Computed values

Formula & Symmetry & System & Functional & Remark & Result \\
\hline
Hf3MoN4 & C2/m & - & DFT (r2SCAN) & - & density of states within about 0.4 eV of the Fermi level 0.401 states/eV per atom \\
Mo₄TaW₃ & Immm, #71 & - & r2SCAN+SOC & doubtful: it includes the strain energy of another functional's geometry & energy of formation -0.05 eV/atom \\
Hf₃PdRu₂ & - & (101)-cut slab, about 12 Å thick ({310} on the underlying cubic axes), with Os for the outermost Ru & hybrid DFT (HSE06) & - & work function 3.63 eV \\
Bi₂In₉La₃Te₁₆Y₆ & P1, #1 & close pair & hybrid DFT (HSE06) & doubtful: it includes the strain energy of another functional's geometry & interaction energy of the pair (negative for attraction) 0.035 eV \\
Ba₂O₆SrTa & C2/m, #12 & - & DFT (r2SCAN) & - & energy of formation -2.98 eV/atom \\
HfNb2Mo & P4/mmm & (110) surface, 4.6 Å film & DFT (LDA) & - & density of states within about 0.2 eV of the Fermi level 1.449 states/eV per atom \\
zinc metasilicate (ZnSiO₃) & Ibam, #72 & gallium incorporated on the silicon sublattice, 1 in 12 & v2-sregTM & - & net spin moment of the cell 0.981 μB; largest spin moment on one atom 0.221 μB \\
WCr2 & P63/mmc & (10-10) surface, 12.4 Å film & HISS & - & work function 4.59 eV \\
CuNpOP & P4/nmm, #129 & - & PBEsol+SOC & - & density of states within about 0.4 eV of the Fermi level 1.148 states/eV per atom; largest spin moment on one atom 2.795 μB; largest orbital moment on one atom, in size 2.324 μB \\
GaInLaY & P4mm, #99 & - & DFT (r2SCAN) & - & energy of formation -0.64 eV/atom \\
Hf2WSi2 & P4/mbm & - & hybrid DFT (HSE06) & - & energy of formation -0.77 eV/atom \\
MgCdSeTe & Cc & (010) surface, 4.4 Å film & PET-MAD-S 1.6 (machine-learned potential) & - & surface energy 0.30 J/m2 \\